PPd3Sr (C2/m) by PBEsol => density of states within about 0.4 eV of the Fermi level 0.407 states/eV per atom
Ga2LaRh3 (P6/mmm), neutral gallium vacancy defect (VGa), 36-atom cell by r2SCAN => density of states within about 0.4 eV of the Fermi level 0.498 states/eV per atom
Co7Ge6Ti4 (Im-3m), neutral hydrogen at an interstitial site (H_i), 34-atom cell by r2SCAN (remark: doubtful: the average over energy may be far from the value at the Fermi level itself, and can even change the other way) => density of states within about 0.4 eV of the Fermi level 0.775 states/eV per atom
PdPt3Ge2 (Pmc21) by HSE06 => density of states within about 0.4 eV of the Fermi level 0.142 states/eV per atom
Au6CuInSn8 (P-3m1), neutral gold self-interstitial (Au_i), 48-atom cell by PBEsol => density of states within about 0.4 eV of the Fermi level 0.364 states/eV per atom
ordered Ge0.4Si0.6C, lead dopant on a silicon site (PbSi) (site 2 of 3) in a sheet, 1 in 12 by LDA => density of states within about 0.4 eV of the Fermi level 0.130 states/eV per atom
Mo3Ta2Ti (P4/mmm) by r2SCAN => density of states within about 0.4 eV of the Fermi level 1.076 states/eV per atom
Co5NbRu4Ta2 (Pm) by rVV10 => density of states within about 0.4 eV of the Fermi level 1.083 states/eV per atom
Hf4N4Sc (I4/m), neutral scandium vacancy defect (VSc), 36-atom cell by optPBE-vdW => density of states within about 0.4 eV of the Fermi level 0.321 states/eV per atom
MoSi2-type Ti2Pd (I4/mmm), La substituting for Ti, 1 in 18 by MS-PBEl => density of states within about 0.4 eV of the Fermi level 0.774 states/eV per atom
L21 AlCo2Ta, nickel dopant on a cobalt site (NiCo), 1 in 16 by HSE06 => density of states within about 0.4 eV of the Fermi level 0.143 states/eV per atom, spin polarisation near the Fermi level 70.09 %, net spin moment of the cell 17 μB, largest spin moment on one atom 1.480 μB
WOBr2I2 (C2/m), S substituting for Br, 10% S by optB86b-vdW => density of states within about 0.4 eV of the Fermi level 0.329 states/eV per atom
MgPt4ScSi2 (Amm2), palladium dopant on a platinum site (PdPt) (site 2 of 2), 1 in 12 by r²SCAN+SOC => density of states within about 0.4 eV of the Fermi level 0.292 states/eV per atom
Pd2Ta (Fmmm) by LDA => density of states within about 0.4 eV of the Fermi level 0.560 states/eV per atom
Pd6Sb2Si (P31m), lead dopant on an antimony site (PbSb), 1 in 12 by HISS => density of states within about 0.4 eV of the Fermi level 0.231 states/eV per atom
BaGa4Pd3 (P4/mmm) by HISS => density of states within about 0.4 eV of the Fermi level 0.339 states/eV per atom
MgCu8In3 (P3m1), Si substituting for In (next to 12 Cu, 3 In and 1 Mg), 1 in 9 by HISS => density of states within about 0.4 eV of the Fermi level 0.159 states/eV per atom
ordered Ag3In0.5Al0.5 (P4/mmm) by r²SCAN+SOC => density of states within about 0.4 eV of the Fermi level 0.293 states/eV per atom
CaNPt (P42/mmc), neutral nitrogen self-interstitial (N_i), 24-atom cell by r2SCAN => density of states within about 0.4 eV of the Fermi level 0.314 states/eV per atom
AgCuNiSn (R-3m), neutral nickel vacancy defect (VNi), 32-atom cell by r²SCAN+rVV10 => density of states within about 0.4 eV of the Fermi level 0.388 states/eV per atom
Ag8Cu8O11P (C222) by PBEsol => density of states within about 0.4 eV of the Fermi level 0.323 states/eV per atom
YPdGe2 (P21/m), Hf substituting for Y, 1 in 8 by r2SCAN => density of states within about 0.4 eV of the Fermi level 0.314 states/eV per atom
ordered Hf0.5Ti0.5Se1.75Te0.25, neutral selenium vacancy defect (VSe) (site 7 of 7) in a sheet, 36-atom cell by HSE06 => density of states within about 0.4 eV of the Fermi level 0.239 states/eV per atom
Heusler Co2MnSn, copper dopant on a cobalt site (CuCo), 1 in 16 by PBEsol => density of states within about 0.4 eV of the Fermi level 0.494 states/eV per atom, spin polarisation near the Fermi level 29.10 %, largest spin moment on one atom 3.188 μB
bcc Nb by rev-vdW-DF2 => density of states within about 0.4 eV of the Fermi level 1.445 states/eV per atom
Sc4IrCu2Zn (R-3m), neutral Sc vacancy (14-fold site), 32-atom cell by BEEF-vdW => density of states within about 0.4 eV of the Fermi level 0.717 states/eV per atom
BaGaZn (P63/mmc), neutral zinc vacancy defect (VZn), 24-atom cell by r2SCAN => density of states within about 0.4 eV of the Fermi level 0.758 states/eV per atom
V3Te2 (I4/mmm), S substituting for Te, 1 in 10 by r²SCAN+D3(BJ) => density of states within about 0.4 eV of the Fermi level 0.696 states/eV per atom
PdPt9Al6 (Pm), far pair by HSE06 => density of states within about 0.4 eV of the Fermi level 0.230 states/eV per atom
Al11Co (P-3m1), neutral aluminum vacancy defect (VAl) (site 4 of 6), 48-atom cell by r2SCAN => density of states within about 0.4 eV of the Fermi level 0.405 states/eV per atom, spin polarisation near the Fermi level -12.31 %, largest spin moment on one atom 1.083 μB
C40 Si2Ta by HISS => density of states within about 0.4 eV of the Fermi level 0.226 states/eV per atom
Nb4ZnSnC2 (P-6m2), neutral Zn-on-Sn antisite, 32-atom cell by r2SCAN => density of states within about 0.4 eV of the Fermi level 0.440 states/eV per atom